orthorhombic CuSiO3 [Pmma, No. 51], sheet, 2 layers; DFT-LDA (remark: not the ground state; doubtful); work function: 6.63 eV
trigonal NbMnAs2 [P-3m1, No. 164], (10-10) slab, 6.2 Å film; DFT (PBEsol); work function: 4.74 eV
hcp Hf [P63/mmc], (10-10) surface, 8.2 Å film; DFT (PBEsol); work function: 3.93 eV; vs measured: Hf (P63/mmc): work function 3.65 eV (value at 0 K, vacuum thermionic emission)
WC-type NbN [P-6m2, No. 187], (11-20) slab, 4.4 Å film; PW91; work function: 3.47 eV; vs measured: NbN (phase not stated): work function 3.92 eV
CoNiSi2 [P21], (001) surface, 4.4 Å film; r2SCAN meta-GGA; work function: 4.78 eV
rock-salt GeC [Fm-3m, No. 225], (001) slab, 6.5 Å film; r²SCAN+D3(BJ); work function: 4.74 eV
monoclinic MoZrSe4 [Cm, No. 8], sheet, 2 layers; DFT (PBE); work function: 5.65 eV
orthorhombic WTa [Cmmm, No. 65], (100) slab, 6.5 Å film; vdW-DF; work function: 3.45 eV
monoclinic FeNi [C2, No. 5], (100) slab, 8.1 Å film; r2SCAN meta-GGA; work function: 5.01 eV
hexagonal MoNiP2 [P63/mmc, No. 194], (11-20) slab, 5.0 Å film; DFT (PBEsol); work function: 4.88 eV
Sn4ZrHf3S8Se8, sheet; DFT (PBE) (remark: doubtful); work function: 5.98 eV
Ru, (0001) film, about 9 Å thick; DFT-LDA; work function: 5.39 eV